Calculated properties

crystal	symmetry	case	functional	remark	result
Al2Sc	Fd-3m	free-standing 2.4 nm thick (111) film, 21 atomic layers, both faces Al-terminated and cut 1.64 Å above the next Sc layer, 300 K, current along [10-1], by projection on atomic spheres	r²SCAN	-	relative contribution of atomic layer 1 from the top (aluminum) to the ballistic conductance 2.9 %; relative contribution of atomic layer 2 from the top (scandium) to the ballistic conductance 8.1 %; relative contribution of atomic layer 3 from the top (aluminum) to the ballistic conductance 0.6 %; relative contribution of atomic layer 4 from the top (scandium) to the ballistic conductance 8.9 %; relative contribution of atomic layer 5 from the top (aluminum) to the ballistic conductance 2.0 %; relative contribution of atomic layer 6 from the top (scandium) to the ballistic conductance 7.6 %
tetragonal copper dialuminide (CuAl2)	I4/mcm, No. 140	unsupported 4.8-nm-thick nanosheet with (110) faces, made, 45 atomic layers, both faces Al-terminated and cut 1.35 Å above the next Al layer, 300 K, current along [001], by projection on atomic spheres	r²SCAN	-	relative contribution of atomic layer 25 from the top (aluminum) to the ballistic conductance 2.0 %; relative contribution of atomic layer 26 from the top (aluminum) to the ballistic conductance 1.0 %; relative contribution of atomic layer 27 from the top (copper) to the ballistic conductance 5.0 %; relative contribution of atomic layer 28 from the top (aluminum) to the ballistic conductance 1.0 %; relative contribution of atomic layer 29 from the top (aluminum) to the ballistic conductance 2.1 %; relative contribution of atomic layer 30 from the top (aluminum) to the ballistic conductance 1.0 %
hexagonal tungsten carbide (WC)	P-6m2, No. 187	unsupported 3.06-nm-thick nanosheet with (11-20) faces, made, 21 atomic layers, 300 K, current along [0001], by projection on atomic spheres	r²SCAN	magnetic here, unlike the bulk, perhaps spuriously; functionals differ widely on its moments	layer-resolved ballistic conductance fraction (layer 1 from the top, mixed W–C plane) 13.8 %; layer-resolved ballistic conductance fraction (layer 2 from the top, mixed W–C plane) 7.9 %; layer-resolved ballistic conductance fraction (layer 3 from the top, mixed W–C plane) 6.0 %; layer-resolved ballistic conductance fraction (layer 4 from the top, mixed W–C plane) 3.1 %; layer-resolved ballistic conductance fraction (layer 5 from the top, mixed W–C plane) 2.9 %; layer-resolved ballistic conductance fraction (layer 6 from the top, mixed W–C plane) 2.7 %
Pt2Si	I4/mmm	free-standing 1.29 nm thick (001) film, 9 atomic layers, both faces Si-terminated, 300 K, current along [010], by projection on atomic spheres	r²SCAN	-	relative contribution of atomic layer 1 from the top (silicon) to the ballistic conductance 6.7 %; relative contribution of atomic layer 2 from the top (platinum) to the ballistic conductance 20.2 %; relative contribution of atomic layer 3 from the top (silicon) to the ballistic conductance 2.0 %; relative contribution of atomic layer 4 from the top (platinum) to the ballistic conductance 19.9 %; relative contribution of atomic layer 5 from the top (silicon) to the ballistic conductance 2.5 %